Calculated properties

reaction Ni(EtCp)2* → Ni(cyclo[C(CHCH3)CHCHCHCH])(EtCp)* + H* on Al/Ni-terminated NiAl(110) precovered with 1.8 CH3CH(CH2)CH3 per nm², cell cross-section 1.64 nm^2 by harmonic transition-state theory on rev-vdW-DF2 (remark: this method missed its lab check on clean surfaces' barriers; any barrier to entering the layer is left out; may be too fast, as any rise to the separated fragments isn't counted) => log10 of the reactive uptake coefficient at 300 °C, excluding site blocking by the layer -2.1
4H-SiC, Rhᵢ center, 4H polytype, charge +1, spin 1, about C3v symmetry, nucleus: Si with 4 C at 1.79 to 2.04 Å and 1 Rh at 2.17 Å, 2.17 Å from the atom with the most spin, mean of 3 alike by hybrid DFT (HSE06) (remark: the ground state is unsure) => spin-up minus spin-down electron count in the atom's Voronoi cell 0.037 electrons, p contribution to the site's PAW-sphere spin magnetisation 0.025 electrons, d-orbital spin population in the atom's PAW sphere -0.002 electrons
Ir_i in amorphous Hf₂Si₂O₅N₂, Fermi level in the centre of the gap by HSE06 on r2SCAN geometries (remark: not checked against measurements; a learned potential made the glass; no lower charge was tried) => energetically favoured charge state 1 e
thermal ALD of Ni2Al3 on Al-terminated Ni2Al3(10-11) from Ni(Me-amd)2, then AlCl3, then H2, doses: 10 Pa for 2 s then 100 Pa for 10 s then 100 Pa for 10 s, with 5 s purges, Me-amd: N,N'-dimethylacetamidinate by a mean-field microkinetic model on r2SCAN+rVV10//rev-vdW-DF2 (worse than guessing on published processes) (remark: this model missed its lab check; growth from the precursor alone may be false; the precursor already loosens a ligand as it lands; the model has no sink for the precursor's carbon, so any that stays limits growth; saturation is unsure, as dense layers rebuild the surface; self-limited growth, off the film's composition, with solid C favoured; not yet steady) => net areal density of Al atoms added per cycle at 300 °C 0.00 atoms/nm², net areal density of Ni atoms added per cycle at 300 °C 0.32 atoms/nm²
the reaction Zr(CH3)2Cp2* → Zr(CH3)Cp2* + CH3* on Al-terminated D023-ZrAl3(110) by RPBE//rev-vdW-DF2 (remark: the barrier may be too low, as DFT didn't follow the whole path; the barrier may be far too high, as the path may not begin at the reactant's lowest pose) => transition-state level on the energy profile, with the gas-phase reactant as zero 0.72 eV
exchange reaction MoO₂(C₂H₅)Cl(g) + Zn(C₂H₅)₂(g) → MoO₂(C₂H₅)₂(g) + Zn(C₂H₅)Cl(g) by PW6B95-D3(BJ) on a saddle from the learned potential OrbMol-v2 (remark: not checked against measurements; DFT didn't confirm this saddle) => electronic energy of the singlet transition state relative to the separated reactants -27.9 kJ/mol
SiH₃CH₃* dissociation to CH₃* and SiH₃* on the Si-terminated NbSi₂(101̄2) surface at a precoverage of 5.2 I nm⁻², cell cross-section 1.53 nm^2 by rev-vdW-DF2 (remark: the surface itself rearranges; the layer rearranges into a higher form than its reference, and a lower one may exist; a lower path, on which other bonds change too, may exist) => d(C–Si) at the transition state for the bond being cleaved 2.16 angstrom, rigid-slab imaginary frequency at the first-order saddle point, given as a positive number 209 cm⁻¹, net atomic Bader charges summed over the adsorbate in the transition state -0.69 e, zero-point energy correction to the forward activation energy -0.05 eV
bare Si0.5Ge0.5(100), with buckled dimers (p(2×2)), Si atom (bonded to 3 C and N) of intact adsorbed SiMe3(NMe2), coverage 0.82 per nm² by HSE06 ΔSCF on r2SCAN+rVV10 geometries (remark: its lab check passed, but had no case like this; one random arrangement of the alloy) => Si 2p3/2 BE (vs. E_vac of the adsorbate-free surface, one-point calibration to experiment) 106.60 eV, Si 2p3/2 binding energy shift relative to the substrate peak 2.37 eV
wurtzite AlN in P63mc, Co on Al's site, charge -1, spin 3/2, about C3v symmetry, nucleus: Al with 4 N at 1.84 to 1.91 Å, 3.06 Å from the atom with the most spin, mean of 3 alike by DD-PBE0 on HSE06 geometries => ²⁷Al CQ -4.73 MHz, spin-up minus spin-down electron count in the atom's Voronoi cell 0.004 electrons
vacancy-compensated Al-doped Hf₀.₇₅Zr₀.₂₅O₂ in the antipolar Pbca structure, 12.5% Al on cation sites, 3.12% V_O on O sites, fully relaxed Hf₂₁Zr₇Al₄O₆₂ supercell, one special quasi-random structure by DFT (r2SCAN) (remark: not checked against measurements) => theoretical energy band gap (counting any defect levels) 4.38 eV
solid Fe(C11H16N)2 (C11H16N has SMILES c1cc[c-](CN2CCCCC2)c1), molecular crystal, space group P21/c, 2 formula units per primitive cell by rev-vdW-DF2 (remark: this method missed its lab check on differences between like compounds; melting and decomposition are ignored; this method overstates metal-organics' vapor pressures, on average over tenfold; a very soft mode may overstate the entropy and pressure; this functional's sublimation energies depend on the pseudopotentials) => log10 vapour pressure (Pa) at 25 °C -8.2, log10 vapour pressure (Pa) at 175 °C 0.5, log10 vapour pressure (Pa) at 225 °C 2.2, log10 vapour pressure (Pa) at 275 °C 3.6, temperature giving 1 Torr saturation vapor pressure over the solid 494 K
addition channel of the gas-phase MoOCl₃ + SiH₂Cl₂ reaction leading to Mo(SiH₂ClO)Cl₄ by ωB97X-D3(BJ) => ΔS_rxn at 298 K and 1 bar -180.6 J/(mol K), reaction zero-point energy change ΔE_ZPE 5.4 kJ/mol